Simulation summary

With HSE06 on r2SCAN geometries, we obtain for a Zn atom (neighbours O at 1.91, 1.96 and 1.97 Å; nearest metal Zn at 2.85 Å; 2.38 Å from the defect) at an O vacancy holding one H (charge 0; as H on metal; the missing O was bonded to 1 Ga and 3 Zn; nearest metals Ga at 1.9 Å, Zn at 2.4 Å, Zn at 2.6 Å, Ga at 2.8 Å and Zn at 2.9 Å) in amorphous gallium-zinc oxide (1:1 Ga:Zn) (remark: not checked against measurements; a learned potential made the glass; the isotropic part lacks core polarization; this form is never the stable one in HSE06) a Fermi contact term a_iso for ⁶⁷Zn of 144 MHz, a principal value of A(⁶⁷Zn) with the smallest magnitude of 135 MHz, a principal value of A(⁶⁷Zn) with the second-largest magnitude of 138 MHz and a principal ⁶⁷Zn hyperfine coupling constant of largest magnitude of 160 MHz.

Calculations on the AlCl⁻ + H2O channel of dissociative attachment to AlCl(OH2) in the gas phase with PBE0-D3(BJ)//ωB97X-D3(BJ) (remark: not checked against measurements) yield a thermochemical onset at 0 K of 0.06 eV.

With r2SCAN ΔSCF on r2SCAN+rVV10 geometries, we obtain for an O atom (in C2H4O; bonded to C, and to 2 Al of the surface) of reacted MeCHO (bonded to the surface, from which H2O came loose) on OH-terminated amorphous Al2O3 (7.2 OH nm⁻²) (at a coverage of 0.90/nm²) (remark: not checked against measurements; one small patch, and a learned potential made the glass; the surface is metastable, as it has a lower form; other products may be lower) a core-level O 1s binding-energy shift (relative to O bonded to C in gaseous MeCHO) of -1.50 eV, an initial-state part of the O 1s shift (relative to O bonded to C in gaseous MeCHO) of 0.34 eV and a final-state (screening) part of the O 1s shift (relative to O bonded to C in gaseous MeCHO) of -1.84 eV.

Calculations on the reaction 3 Rh(CH2CHCH2)(CO)2(g) + 8 SiH2I2(g) → Rh3Si4(s) + 4 SiI4(g) + 3 CH3CHCH2(g) + 6 CO(g) + 13/2 H2(g) with CCSD(T) with measured sublimation enthalpies and rev-vdW-DF2's formation energy of the solid yield a ΔH_298K for the reaction of -6.06 eV.

With r2SCAN+rVV10, we obtain for N_Se defect in a free-standing 1T-HfSe2 monolayer (remark: depends on the cell's size; not checked against measurements) an E^f[D^0] with N2 gas and solid Se as reservoirs of 0.54 eV.

With HSE06 ΔSCF on r2SCAN+rVV10 geometries, we obtain for a C atom (in C6H15O3Si; bonded to 2 H, O and C; one of 3 alike) of reacted Si(OEt)4 (split into C6H15O3Si (on O and Zn) and C2H5O (on Zn)) on clean amorphous InGaZnO4 surface (at a coverage of 0.86/nm²) (remark: its lab check passed, but had no case like this; one small patch, and a learned potential made the glass; other products may be lower) a C 1s BE (vs. E_vac of the adsorbate-free surface, one-point calibration to experiment) of 292.62 eV.

With LAK on r2SCAN geometries, we obtain for an O atom (bonded to 1 In and 2 Ga at 1.84 to 2.33 Å) in a-InGaZnO (In:Ga:Zn = 4:2:3) (defect-free, melt-quenched sample 1) (remark: such values missed their lab check; a learned potential made the glass) a ¹⁷O quadrupole coupling constant (C_Q) of 5.30 MHz.

Calculations on gaseous CrOCl2 (name: dichlorooxochromium) with ωB97M-V//ωB97X-D3(BJ) (remark: spin-contaminated) yield a Cl 3p component of the MO emptied upon vertical ionization of 58 %, a Cr 3d component of the MO emptied upon vertical ionization of 39 % and a r_rms of the orbital vacated on vertical ionisation of 1.8 Å.

With r2SCAN+rVV10, we obtain for a nonpolar o-phase (Pbcn) HfO2 (001) film with 8 layers of metal ions and vacuum on both sides (clean slab, indexed to a 4.9 × 5.7 × 5.2 Å bulk cell) (remark: not checked against measurements; the k-mesh can miss a band edge) a mean electron affinity χ of the two faces, referenced to the bulk conduction band minimum of 2.29 eV.

Calculations on the gas-phase reaction Zn(dmap)2 → Zn(dmap) + dmap (dmap: 1-dimethylamino-2-propoxo) with r2SCAN-D4//PBE0-D3(BJ) (remark: not checked against measurements) yield an enthalpy of bond dissociation at 298 K of 374.6 kJ mol⁻¹.

With r2SCAN ΔSCF on r2SCAN+rVV10 geometries, we obtain for a surface Ni atom (bonded to 6 Al and 4 Ni, and to O of the adsorbate; 0.2 Å below the adsorbate-free surface's top heavy atom) beside reacted Cr(CO)6 (split into C5CrO5 (on Al and Ni) and CO (on Ni)) on bare, unpassivated (110) NiAl (at a coverage of 1.08/nm²) (remark: its lab check passed, but had no case like this; other products may be lower) a Ni 2p3/2 binding energy (referenced to the Fermi level, calibrated to one measured line) of 852.34 eV, a XPS chemical shift of Ni 2p3/2 from the substrate component of -0.53 eV, an initial-state component of the Ni 2p3/2 binding energy shift with respect to the substrate line of -0.30 eV and a final-state contribution to the Ni 2p3/2 core-level shift relative to the substrate peak of -0.23 eV.

Calculations on a surface Ga atom (bonded to 4 As; 1.6 Å below the surface's top heavy atom; one of 8 alike) of GaAs(100)-(2×2), ending in As dimers with one H each with HSE06 ΔSCF on r2SCAN+rVV10 geometries (remark: its lab check passed, but had no case like this; its calibration, in a metal, may not carry over) yield a Ga 2p3/2 XPS binding energy on the vacuum scale with single-line experimental calibration of 1121.60 eV.

With r2SCAN+rVV10, we obtain for a Rh_Ge center in α-GeTe (remark: the spin is unsure; a lower state may be missing) a N_unpaired (q = 0) of 1 and a N_unpaired (q = -1) of 0.0.

Calculations on the reaction [C4H10O3P]* + Mo(cht)(CO)3 → [C4H10O3P]Mo(cht)(CO)2* + CO (Mo(cht)(CO)3 = tricarbonyl(cycloheptatriene)molybdenum) at a full inhibitor layer of butylphosphonic acid (bound by BuPO3H2 + OH* → PC4H10O3* + H2O; 3.4 per nm²) on amorphous SiO2 surface with an OH density of 4.1 nm⁻² (slab cell with a surface area of 1.45 nm²) with HSE06-D3(BJ)//r2SCAN+rVV10 (remark: not checked against measurements; one patch of a glass that a learned potential made; the separated products may be too high; the slab has a lower form) yield a reaction energy between isolated reactants and isolated products of 1.36 eV.

With HSE06 on r2SCAN geometries, we obtain for an H atom (of a hydroxyl; nearest O at 0.989 and 1.89 Å; its O has Ga at 2.12 Å (which has 5 O), In at 2.23 Å (5 O), In at 2.25 Å (5 O)) at interstitial H (charge +1; as a hydroxyl; nearest metals In at 2.4 Å, Ga at 2.6 Å, In at 2.7 Å, In at 2.9 Å and Ga at 3.2 Å) in amorphous In-Ga oxide (In:Ga = 3:1) (remark: such values missed their lab check, which had only other elements; a learned potential made the glass) an electric quadrupole coupling constant C_Q of the ²H nucleus of 0.231 MHz and a ηQ of 0.03.

Calculations on the reaction Si-H* + Ru(PhEt)(Et-chd) → Si-Ru(Et-chd)(PhEt·H)* (Ru(PhEt)(Et-chd) = (1-ethyl-1,4-cyclohexadiene)(ethylbenzene)ruthenium) on Si(100) (2×1) reconstructed surface with every dimer atom capped by one H (slab cell with a surface area of 1.18 nm²) with optB88-vdW//r2SCAN+rVV10 (remark: not checked against measurements; the path runs on past a lower product) yield an energy change of reaction from isolated reactants to adsorbed products of -0.03 eV.

With RPBE, we obtain for Mn on Al's site in CuAl2 (space group I4/mcm) (remark: not checked against measurements) a ΔEf relative to the most stable Mn site (Cu-rich limit set by E_f = 0 for a native defect) of 0.00 eV, a ΔEf relative to the most stable Mn site (Al-rich limit set by E_f = 0 for a native defect) of 0.80 eV and a formation energy relative to the most stable Mn site, at the midpoint of the chemical potential range of 0.24 eV.

With rev-vdW-DF2, we obtain for cyclo[CH2CH2CHCHCH] adsorbed on Sc/Si-terminated ScSi(010) (axes c < a < b) (remark: this method missed its lab check) a formation energy (reference species: CH4(g), H2(g)) of 4.11 eV.

Calculations on Mn substituting for B at the (111) coherent twin boundary in BAs (space group F-43m, #216) (rotation twin, q = -1) with PBEsol on r2SCAN geometries (remark: not checked against measurements) yield a dopant segregation energy at the site closest to the fault plane, taken from the side of the polar fault with the lower dopant energy, negative values meaning segregation is favored of -0.108 eV.

Calculations on an O atom (bonded to 4 In; 3.43 Å from the defect) at interstitial H (charge -1; as a hydroxyl; nearest metals In at 2.7 Å, In at 2.7 Å, In at 2.8 Å, In at 3.0 Å and In at 3.1 Å) in In2O3 with an amorphous structure with HSE06 on r2SCAN geometries (remark: such values missed their lab check; a learned potential made the glass; it may ionize in a larger cell; metals trap two of the electrons, and in HSE06 such forms are almost never as stable as charge +1) yield a ¹⁷O quadrupole coupling constant (C_Q) of 1.68 MHz.

With PBEsol on r2SCAN geometries, we obtain for Ag migration by the vacancy mechanism in TaN (space group P-6m2) (on Ta's site, paired with a vacancy of Ta) (remark: the same calculation in r2SCAN missed its lab check) an extrinsic diffusion activation energy (fixed vacancy concentration) of 2.52 eV.

Calculations on the gas-phase reaction CF2O → CFO + F with a collision-limit estimate on PBE0-D3(BJ) with Lindemann falloff (remark: not checked against measurements) yield a log10 of the upper limit to the rate constant in s⁻¹ at 300 °C in 100 Pa of N2 of -32.9.

With HSE06 ΔSCF on r2SCAN geometries, we obtain for an O atom (of a hydroxyl; neighbours Ga at 1.85 Å (which has 4 O), In at 2.10 Å (5 O); H at 0.997 Å; 1.0 Å from the defect) at interstitial H (charge -1; as a hydroxyl; nearest metals Ga at 2.5 Å, In at 2.7 Å, In at 3.0 Å, In at 3.0 Å and In at 3.3 Å) in amorphous In-Ga-Zn oxide (In:Ga:Zn = 3:1:1) (remark: a learned potential made the glass; it may ionize in a larger cell; metals trap two of the electrons, and in HSE06 such forms are almost never as stable as charge +1; includes a lasting rearrangement of the glass; without the cell's charged background, about 0.2 eV higher per unit of positive charge) a XPS chemical shift ΔEb of the O 1s level relative to its mean in the defect-free film of 1.71 eV.

With HSE06 on r2SCAN geometries, we obtain for InGaZnO4 (R3m) with Se on 6.25% of the O sites (3.1×10²¹ cm⁻³) (crystal with Ga and Zn in separate layers, periodic array of neutral dopants, site beside 1 Ga and 3 Zn, at the undoped r2SCAN lattice, site symmetry 3m, no spin-orbit coupling) (remark: not checked against measurements; another form is close in energy, and other methods may prefer it) a relative conduction band velocity at EF assuming one electron per dopant (doped over undoped, with the dopant-array band-folding correction) of 0.99, a spectral weight of the unfolded conduction band at the level corresponding to one electron per dopant of 86 %, a contribution of selenium orbitals to the conduction band at the hypothetical Fermi surface for one electron per dopant of 2.6 % and a host CB weight on the substitution site before doping (at EF for one electron per dopant) of 2.5 %.

With binary-encounter-Bethe (BEB) theory on Hartree-Fock orbitals with an ωB97M-V threshold, we obtain for gaseous Bi(vinyl)2 (name: divinylbismuth) (remark: not checked against measurements) a peak electron-impact TICS of 14.7 Å² and an E(σ_max) for electron-impact ionization of 64 eV.

Calculations on a Zn atom (bonded to 4 O; 2.97 Å from the defect) at interstitial H (charge +1; as a hydroxyl; nearest metals Zn at 2.4 Å, Zn at 2.6 Å, Zn at 2.6 Å, Zn at 3.0 Å and Ga at 3.0 Å) in amorphous gallium-zinc oxide (1:5 Ga:Zn) with LAK on r2SCAN geometries (remark: such values missed their lab check; a learned potential made the glass; the sign means little, as η is near 1) yield a C_Q(⁶⁷Zn) of 19.3 MHz.

Calculations on the reactant complex of the gas-phase ligand exchange Nb((CH3)3CN)(N(CH3)2)3 + Al(CH3)3 → Nb((CH3)3CN)(N(CH3)2)2(CH3) + Al(N(CH3)2)(CH3)2 (calculated as a singlet) with r2SCAN-D4//ωB97X-D3(BJ) (remark: not checked against measurements) yield a H_rel (298 K, separated reactants as zero) of -100.7 kJ mol⁻¹.

With DFT (r2SCAN), we obtain for wz-AlN with O impurities on 6.25% of anion lattice sites, compensated by vacancies on 2.08% of cation lattice sites ((0001) film, ε_biaxial = +2%, Al47N45O3 per cell) (remark: the same calculation in r2SCAN+rVV10 missed its lab check) an ion-clamped dielectric constant perpendicular to c of 4.13 and an ion-clamped dielectric constant parallel to c of 4.26.

With harmonic transition-state theory on rev-vdW-DF2, we obtain for the reaction Ti(HN(CH3)2)(N(CH3)2)(NH)* → Ti(N(CH3)2)(NH)* + HN(CH3)2* on N/Ti-terminated TiN(100) (remark: this method missed its lab check on barriers) a lg(k_fwd/s⁻¹) at 200 °C of 4.9, a lg(k_fwd/s⁻¹) at 300 °C of 6.2, a lg(k_fwd/s⁻¹) at 400 °C of 7.1 and a base-10 logarithm of the per-site reverse rate constant in s⁻¹ at 300 °C and unit coverages of 7.9.

With DFT (PBEsol), we obtain for tetragonal (P42/nmc) HfO2 with In on 3.12% of the cation sites and Nb on 3.12% of the cation sites (stress-free, one quasi-random Hf30InNbO64 cell) (remark: not checked against measurements) a mean high-frequency relative permittivity of 5.22.

Calculations on the aqueous [Fe(C3H4N2)(OH)(H2O)4]⁺ ion (octahedral, quintet, ligand bound by 1 ring N, protonated at ring N; ligand, in any protonation state: pyrazole) with ωB97M-V/SMD//B3LYP-D4 with no outer waters yield an IAO charge on Fe of 1.39 e, an intrinsic atomic orbital charge on the pyrazole ligand of 0.06 e, an average IAO charge per water ligand of 0.07 e, a q_IAO(OH ligand) of -0.75 e, a highest IAO charge on any H atom of 0.430 e and a net spin population (α − β) on Fe of 3.76.

With r2SCAN+rVV10, we obtain for aniline adsorbed on bare Si0.5Ge0.5(100), with buckled dimers (p(2×2)) (non-dissociative adsorption, θ = 0.82 nm⁻²) (remark: one random arrangement of the alloy) a substrate deformation energy E_def,sub of 0.23 eV, an adsorbate preparation energy of 0.10 eV, an adsorbate-slab interaction energy, excluding deformation energies of -1.93 eV and an Ec^nl contribution to E_ads of -0.33 eV.